DFT results

Q: What does r²SCAN+rVV10 give for AlOF (space group Pnma)?
A: The modulus of elasticity in shear is 60 GPa and the elastic modulus is 157 GPa.

Task: estimate the QSGW with the vertex result for cesium silver bismuth chloride double perovskite.
Answer: fundamental gap from vertex-corrected quasiparticle self-consistent GW 3.86 eV and minimum direct band gap from QSGW with vertex corrections 4.97 eV
Experiment gives it a band gap of 2.77 eV (elpasolite (double perovskite), powder, indirect).

Task: estimate the r²SCAN's bands fitted to HSE06's (with spin-orbit coupling) result for IrTe$_{6}$Br$_{3}$ (space group #167).
Answer: band-gap energy of the bands employed, from HSE06 with spin-orbit coupling (SOC) 1.33 eV

Q: What does Boltzmann equation in PET-MAD, on a structure that the potential relaxed and DFT didn't give for LuYO$_{2}$S (space group #156) (temperature: 300)?
A: The off-diagonal share of the lattice thermal conductivity at room temperature in an MLIP-based BTE calculation is 0.73 %, the 4ph share of the total scattering rate of heat-carrying phonons at room temperature (phonon BTE with an ML potential) is 4.3 %, the MLIP-BTE mean free path Λ$_{50}$ at 50% thermal conductivity accumulation at room temperature is 49.8 nm, the κ$_{ph}$(300 K) along a from Boltzmann transport with a machine-learned force field is 13.79 W/(m·K), the b-axis lattice thermal conductivity at room temperature (machine-learned interatomic potential, phonon BTE) is 13.79 W/(m·K) and the MLIP-based BTE lattice thermal conductivity along c at room temperature is 9.15 W/(m·K).

Task: estimate the r²SCAN result for the (130) surface of FeSiB (space group Cmcm).
Answer: work function Φ 5.0 eV

Task: estimate the r²SCAN+rVV10 result for Mg5Te4S (space group I-4).
Answer: volume 31 Å³ per atom

Task: estimate the r²SCAN+rVV10 result for the orthopyroxene LiInGe$_{2}$O$_{6}$ (210) surface.
Answer: ionisation energy 7.6 eV

Q: What does Slack's formula on r²SCAN+U's elastic constants give for manganese(II) iodate (space group #4)?
A: The κ$_{L}$ (Slack, 300 K) is 1.3 W/(m·K).

Task: estimate the r²SCAN+rVV10 result for AuScS2 (space group P63/mmc).
Answer: volume 22 Å³ per atom

Q: What does r²SCAN give for the Ge$_{2}$N$_{3}$H (110) surface (space group #36)?
A: The γ$_{surf}$ is 1.4 J m-2.

Q: What does r²SCAN+rVV10 give for B3 zinc(II) oxide?
A: The maximum thickness-mode coupling k_t² for longitudinal bulk acoustic waves is 5.5 %, the piezoelectric charge coefficient d$_{33}$ along the direction of its maximum is 8.19 pC/N, the maximum longitudinal piezoelectric stress coefficient is 1.06 C m⁻², the largest thin-film transverse piezoelectric coefficient e31,f is 1.02 C m⁻², the maximum piezoelectric voltage constant g$_{33}$ is 87.6 mV m/N and the maximum energy harvesting figure of merit e$_{31}$,f²/ε is 12.3 GPa.

Q: What does r²SCAN give for the tantalum metal (310) surface (space group #229)?
A: The work function Φ is 3.8 eV.
Experimentally, Ta (A2, Im-3m) has a work function of 4.1 eV.